DFT results

formula	case	functional	remark	result
amorphous multicomponent oxide with In, Ga and Zn cations in a mole ratio of 2:1:3	Zn atom (bonded to 4 O at 1.87 to 2.08 Å), defect-free, quenched sample 4	HSE06 on r²SCAN geometries	such values missed their lab check; a learned potential made the glass; the sign means little, as η is near 1	quadrupole coupling C_Q of ⁶⁷Zn -27.9 MHz
amorphous Ga-Zn mixed oxide with a molar Ga-to-Zn ratio of 5:1	Zn atom (bonded to 4 O; to 6 O without the defect; 2.69 Å from the defect) at an O vacancy (charge 0; the missing O was bonded to 3 Ga and 1 Zn; nearest metals Ga at 1.6 Å, Ga at 1.8 Å, Ga at 2.1 Å, Zn at 2.7 Å and Ga at 3.5 Å)	HSE06 on r²SCAN geometries	such values missed their lab check; a learned potential made the glass	quadrupole coupling C_Q of ⁶⁷Zn -19.3 MHz
amorphous In-Ga-Zn oxide (In:Ga:Zn = 1:1:4)	Zn atom (bonded to 4 O at 1.92 to 2.03 Å), defect-free, quenched sample 6	DFT-r2SCAN	such values missed their lab check; a learned potential made the glass	quadrupole coupling C_Q of ⁶⁷Zn 18.2 MHz; field-gradient asymmetry η 0.05
amorphous In-Ga-Zn oxide (In:Ga:Zn = 5:1:6)	Zn atom (bonded to 3 O and 1 H; to 4 O without the defect; 1.65 Å from the defect) at an O vacancy holding one H (charge -1; as H on metal; the missing O was bonded to 1 In and 2 Zn; nearest metals Zn at 1.9 Å, Zn at 2.0 Å, In at 2.4 Å, In at 2.7 Å and Zn at 2.8 Å)	LAK on r²SCAN geometries	such values missed their lab check; a learned potential made the glass; metals trap two of the electrons, and in HSE06 such forms are almost never as stable as charge +1	quadrupole coupling C_Q of ⁶⁷Zn -11.1 MHz
amorphous multicomponent oxide with In, Ga and Zn cations in a mole ratio of 2:1:2	Zn atom (bonded to 5 O; 3.93 Å from the defect) at interstitial H (charge -1; as H on metal; nearest metals Zn at 1.6 Å, In at 2.1 Å, In at 2.6 Å, In at 3.0 Å and In at 3.4 Å)	DFT-r2SCAN	such values missed their lab check; a learned potential made the glass; usually not the lowest form at this charge	quadrupole coupling C_Q of ⁶⁷Zn -25.0 MHz; field-gradient asymmetry η 0.82
amorphous Ga-Zn mixed oxide with a molar Ga-to-Zn ratio of 1:2	Zn atom (neighbours O at 1.91, 1.98 and 2.08 Å; H at 1.63 Å; nearest metal Zn at 2.73 Å; 1.63 Å from the defect) at interstitial H (charge -1; as H on metal; nearest metals Zn at 1.6 Å, Zn at 1.7 Å, Zn at 2.0 Å, Zn at 2.7 Å and Zn at 3.4 Å)	LAK on r²SCAN geometries	such values missed their lab check; a learned potential made the glass; usually not the lowest form at this charge	quadrupole coupling C_Q of ⁶⁷Zn 25.4 MHz; field-gradient asymmetry η 0.78
amorphous multicomponent oxide with In, Ga and Zn cations in a mole ratio of 1:1:2	Zn atom (bonded to 4 O at 1.89 to 2.02 Å), defect-free, quenched sample 8	DFT-r2SCAN	such values missed their lab check; a learned potential made the glass	quadrupole coupling C_Q of ⁶⁷Zn 19.2 MHz; field-gradient asymmetry η 0.50
amorphous multicomponent oxide with In, Ga and Zn cations in a mole ratio of 5:1:3	Zn atom (bonded to 4 O; 3.54 Å from the defect) at an O vacancy with one H 3.8 Å away (charge -1; as H on metal; the missing O was bonded to 1 Ga and 2 Zn; the metals nearest to the vacant site are In at 1.6 Å, In at 1.8 Å, Zn at 1.9 Å, Zn at 3.5 Å and In at 3.6 Å)	HSE06 on r²SCAN geometries	such values missed their lab check; a learned potential made the glass; it may ionize in a larger cell; metals trap two of the electrons, and in HSE06 such forms are almost never as stable as charge +1	quadrupole coupling C_Q of ⁶⁷Zn 28.5 MHz